Relaxed structures from a DFT study of an O vacancy near the interface of amorphous SiO2 on monolayer MoS2

They can include metastable forms and reference structures, such as a clean host or a free molecule. Learned potentials proposed many of the starting structures, and made any amorphous part.

A periodic cell (H16Mo32O171S64Si82), relaxed in HSE06+D3(BJ):
365
Lattice="12.6898 10.9897 0 -12.6898 10.9897 0 0 0 22.2049" pbc="T T T"
S -0.788 2.844 1.505
S 2.38 2.853 1.504
S -5.543 5.579 1.516
S -2.367 5.588 1.518
S 0.801 5.597 1.519
S 3.971 5.59 1.522
S -7.128 8.332 1.508
S -3.95 8.343 1.517
S -0.794 8.33 1.53
S 5.558 8.334 1.524
S 8.734 8.339 1.515
S -11.896 11.083 1.506
S -8.722 11.088 1.498
S -5.545 11.085 1.507
S -2.369 11.076 1.513
S 0.798 11.082 1.525
S 3.966 11.084 1.519
S 7.138 11.082 1.513
S 10.315 11.077 1.506
S -7.125 13.837 1.508
S -3.952 13.827 1.512
S -0.783 13.829 1.512
S 2.384 13.834 1.515
S 5.56 13.83 1.514
S 8.733 13.826 1.511
S -5.544 16.571 1.523
S -2.364 16.573 1.519
S 0.803 16.58 1.514
S 3.972 16.571 1.514
S -0.795 19.318 1.517
S 2.395 19.321 1.54
S 2.397 8.334 1.561
Mo 0.8 1.926 3.041
Mo -3.953 4.665 3.05
Mo -0.785 4.674 3.048
Mo -5.534 7.417 3.041
Mo 7.154 7.418 3.05
Mo -10.306 10.179 3.045
Mo -7.136 10.174 3.039
Mo -3.965 10.164 3.048
Mo 8.726 10.163 3.046
Mo -8.719 12.922 3.032
Mo -5.543 12.914 3.047
Mo 3.972 12.919 3.05
Mo 10.318 12.91 3.045
Mo -0.783 15.664 3.049
Mo -0.788 21.154 3.046
Mo 2.385 4.674 3.056
Mo -2.378 7.418 3.059
Mo 0.793 7.417 3.068
Mo 3.979 7.41 3.068
Mo -0.789 10.164 3.06
Mo 2.385 10.178 3.069
Mo 5.555 10.172 3.056
Mo -2.371 12.91 3.05
Mo 0.802 12.915 3.054
Mo 7.147 12.914 3.051
Mo -7.133 15.659 3.055
Mo -3.952 15.655 3.052
Mo 2.387 15.663 3.056
Mo 5.558 15.659 3.052
Mo -2.376 18.407 3.053
Mo 0.795 18.407 3.055
Mo 3.978 18.4 3.051
S -0.782 2.844 4.566
S 2.387 2.835 4.581
S -5.539 5.586 4.583
S -2.375 5.58 4.588
S 0.794 5.582 4.599
S 3.974 5.577 4.599
S -7.12 8.331 4.562
S -3.966 8.334 4.589
S -0.795 8.334 4.603
S 2.387 8.337 4.603
S 5.573 8.331 4.582
S 8.73 8.335 4.588
S -11.892 11.088 4.584
S -8.723 11.106 4.565
S -5.553 11.084 4.584
S -2.388 11.073 4.576
S 0.794 11.09 4.602
S 3.972 11.101 4.591
S 7.146 11.085 4.59
S 10.307 11.072 4.568
S -7.134 13.824 4.583
S -3.955 13.823 4.59
S -0.783 13.84 4.572
S 2.388 13.831 4.592
S 5.561 13.829 4.59
S 8.738 13.824 4.588
S -5.538 16.573 4.588
S -2.372 16.573 4.587
S 0.797 16.578 4.594
S 3.975 16.574 4.592
S -0.79 19.325 4.59
S 2.389 19.332 4.583
H -7.879 9.01 6.6
H 4.855 8.92 6.743
O -1.485 1.331 7.088
O -1.536 12.396 7.068
O -8.089 9.756 7.167
H -0.812 6.669 7.3
O 4.579 9.635 7.322
H -0.838 17.72 7.268
H -1.941 11.605 7.427
H 10.748 11.552 7.433
O -1.681 3.917 7.694
H -2.493 8.268 7.732
O -1.718 14.979 7.673
H -2.507 19.318 7.729
O -1.612 6.594 7.824
O -3.039 9.067 7.757
O 9.637 9.128 7.762
O -1.631 17.655 7.804
O 0.67 2.675 7.929
O 0.629 13.743 7.917
Si -0.96 2.513 8.043
O -5.552 9.743 8.005
O 7.146 9.859 8.025
Si -1.002 13.575 8.023
Si -7.096 10.034 8.4
Si 5.606 10.107 8.468
Si -1.851 16.272 8.644
Si -1.819 5.209 8.666
Si -4.308 9.022 8.752
Si 8.367 9.084 8.757
O 5.272 11.652 8.788
O -7.353 11.557 8.87
O -9.565 13.028 8.901
O 3.077 13.12 8.904
Si 1.567 2.246 9.22
O -4.647 7.514 9.208
O 7.963 7.568 9.151
Si 1.517 13.304 9.21
O -3.343 16.34 9.24
O -3.31 5.268 9.27
O -7.18 14.081 9.46
O 5.456 14.136 9.51
O -6.033 16.327 9.501
O -1.284 2.159 9.609
O -6.011 5.348 9.551
O -7.413 9.027 9.618
Si -8.108 12.777 9.582
Si 4.528 12.83 9.579
O -1.325 13.208 9.586
O 0.88 11.873 9.712
O 0.92 0.831 9.753
O -0.659 5.058 9.777
O 5.439 9.247 9.821
O -0.703 16.114 9.766
Si -4.657 17.102 9.81
Si -4.601 6.057 9.862
O -4.024 9.845 10.108
O 8.689 9.853 10.137
O 4.108 5.147 10.231
Si -7.13 15.455 10.299
Si 5.546 15.509 10.343
O 4.107 16.222 10.297
O 1.336 3.378 10.375
O 1.685 5.976 10.434
O -1.555 10.727 10.371
O 11.169 10.687 10.45
Si -0.587 12.019 10.408
O 1.261 14.406 10.388
Si -0.546 0.987 10.454
O 1.647 16.983 10.462
Si 0.623 4.792 10.711
Si 0.555 15.825 10.724
O 3.643 7.638 10.784
Si -8.195 8.932 11.005
Si -3.045 10.698 11.024
O 3.54 18.659 10.991
Si 3.161 6.146 11.053
Si 4.496 8.945 11.073
Si 9.667 10.682 11.078
O -3.611 12.224 11.114
Si 3.099 17.143 11.138
O -9.168 10.198 11.232
O 9.142 12.222 11.188
O -8.276 12.59 11.182
O 4.36 12.554 11.164
O 3.449 10.152 11.308
O -4.595 17.064 11.428
O -4.506 6.002 11.479
O -6.852 15.301 11.899
O 5.849 15.362 11.931
O -0.233 1.382 11.992
O -2.054 5.953 12.021
O -0.287 12.391 11.953
O -2.162 16.956 11.999
O -7.086 8.86 12.186
Si -8.927 11.494 12.166
Si 3.701 11.492 12.178
O -3.57 14.648 12.166
O -3.434 3.641 12.297
O 0.237 4.921 12.294
O 0.135 15.953 12.298
Si -3.451 5.265 12.442
O 5.455 8.787 12.372
Si -4.094 13.131 12.365
Si 8.663 13.132 12.441
Si -3.57 16.264 12.373
O 0.785 10.016 12.497
O -3.007 10.086 12.527
O -5.711 13.109 12.452
O 7.046 13.187 12.467
O 9.659 10.051 12.575
O 0.814 20.99 12.556
O 3.164 5.843 12.652
O -0.068 7.557 12.716
O -10.321 12.091 12.702
O 2.311 12.111 12.71
O 3.029 16.782 12.723
O -0.206 18.577 12.751
Si -0.714 6.092 12.903
Si -11.838 11.59 12.899
Si 0.786 11.603 12.864
Si -0.842 17.103 12.907
Si -6.645 14.253 13.107
Si 6.133 14.338 13.136
Si 0.798 8.703 13.434
O -7.936 11.02 13.357
O 4.706 11.07 13.378
Si -6.879 9.795 13.492
Si 0.673 19.692 13.505
O 2.304 8.125 13.641
Si 5.739 9.834 13.579
O -5.387 10.364 13.601
O 7.248 10.374 13.571
O -3.592 12.336 13.699
Si -3.825 10.722 13.786
Si 8.813 10.68 13.819
O 9.087 12.29 13.776
O -8.015 13.708 13.792
O 4.784 13.79 13.839
O 2.132 19.046 13.8
O -3.837 16.549 13.927
O -3.685 5.63 13.988
Si 2.847 6.643 14.02
Si 2.697 17.557 14.105
O 0.414 0.833 14.424
O 0.288 11.787 14.379
O -5.827 14.877 14.37
O 6.982 15.003 14.355
O -1.146 5.992 14.46
O -1.313 16.979 14.454
O -7.169 8.914 14.795
O 1.688 5.924 14.916
O 4.212 6.758 14.892
O 0.239 9.189 14.886
O 4.081 17.676 14.946
O 0.007 20.236 14.891
O 5.499 9.08 14.975
O 1.55 16.793 14.977
Si -2.627 6.09 15.114
Si -2.811 17.011 15.079
O 9.296 10.041 15.199
O -3.287 10.134 15.169
Si -8.558 13.733 15.326
O 2.82 14.646 15.301
O 2.979 3.833 15.418
Si 4.232 13.914 15.36
Si 0.51 10.659 15.517
O -3.417 18.429 15.546
O -3.158 7.541 15.564
Si 0.212 21.695 15.572
Si -7.895 7.871 15.776
Si 4.839 7.896 15.846
O -9.137 12.309 15.81
O 2.039 10.765 16.007
O 4.017 12.475 16.046
Si -5.834 14.574 15.96
Si 6.877 14.86 15.968
Si 1.738 15.576 16.036
Si 1.867 4.789 16.062
Si 9.204 8.864 16.289
Si -3.422 8.964 16.269
O -4.887 13.307 16.345
O -7.358 14.175 16.329
O 5.29 14.746 16.266
O -2.767 15.977 16.315
O -2.579 5.084 16.374
O 0.451 14.651 16.434
O 0.583 3.869 16.479
O -11.142 10.686 16.469
O 11.672 11.193 16.453
O 7.625 13.5 16.466
O -9.023 8.673 16.613
O -0.44 11.009 16.73
O -5.127 5.081 16.802
O -6.787 7.337 16.843
O 3.666 8.539 16.755
O 5.97 7.333 16.877
Si 2.877 11.777 16.94
O -5.3 15.821 16.853
O -4.887 9.095 16.971
Si -10.06 11.746 17.014
O 7.839 9.099 17.151
O -2.195 19.866 17.237
O -2.248 9.134 17.334
O -2.554 12.413 17.257
O 2.38 5.475 17.441
O 2.314 16.169 17.43
Si -3.813 15.858 17.542
Si -3.675 5.019 17.56
O 9.575 12.154 17.623
O 1.919 12.855 17.671
Si -3.979 13.023 17.664
O 1.896 1.979 17.764
Si 11.125 11.803 17.836
Si -1.128 11.951 17.845
Si 0.525 13.718 17.806
Si 0.625 2.989 17.865
Si -6.034 8.363 17.873
Si 8.397 13.214 17.872
Si 6.665 8.322 17.978
Si -8.878 9.328 18.087
O -9.157 10.925 18.065
O 3.606 10.901 18.072
O -0.712 2.15 18.173
Si 3.828 9.307 18.171
O -3.655 14.469 18.349
O -3.631 3.625 18.37
O -3.351 6.242 18.538
O -7.288 9.225 18.487
O -3.501 17.079 18.517
O 5.409 9.17 18.592
H -5.657 11.878 18.629
O -4.713 12.018 18.69
O -0.054 19.452 18.696
Si -1.559 20.041 18.706
O -0.081 8.659 18.766
Si -1.575 9.294 18.785
H 6.845 11.941 18.881
Si 1.972 5.277 19.012
O 11.23 10.657 18.988
O 7.377 12.723 19.023
O 0.756 14.788 19.022
Si 1.876 15.994 18.992
O 2.705 19.585 19.011
O 0.932 4.022 19.07
O 2.68 8.72 19.135
O -1.401 10.903 19.085
O -5.251 7.811 19.172
O 7.407 7.722 19.279
O 1.306 17.395 19.527
Si 1.266 19.012 19.54
O 1.26 6.587 19.593
Si 1.214 8.199 19.63
Si -3.764 7.344 19.653
Si -3.796 18.171 19.671
O -2.599 19.273 19.698
H 3.802 4.231 19.758
O -2.619 8.501 19.759
H 3.557 14.781 19.833
O 3.286 5.02 19.919
O 3.138 15.635 19.936
O 0.989 19.598 21.012
O -3.86 6.705 21.125
O 0.931 8.789 21.098
O -3.829 17.526 21.14
H -4.624 6.173 21.354
H -4.625 17.09 21.448
H 1.668 19.505 21.688
H 1.608 8.669 21.772
